First-principles data

We ran isotropic Eliashberg theory in PBEsol on Y2PI2 (R-3m) and found that its superconducting temperature by isotropic Eliashberg theory is 0.0 K.
We ran isotropic Eliashberg theory in PBEsol on ReBe$_{2}$ (P6$_{3}$/mmc) and found that its superconducting temperature by isotropic Eliashberg theory is 0.9 K.
When Zr$_{3}$TcH$_{8}$ (Pm$\bar{3}$m) is calculated with isotropic Eliashberg theory in PBEsol, the superconducting temperature by isotropic Eliashberg theory is 0.4 K.
We ran isotropic Eliashberg theory in PBEsol on ReTc$_{3}$ (Pm$\bar{3}$m) and found that its superconducting temperature by isotropic Eliashberg theory is 14.6 K.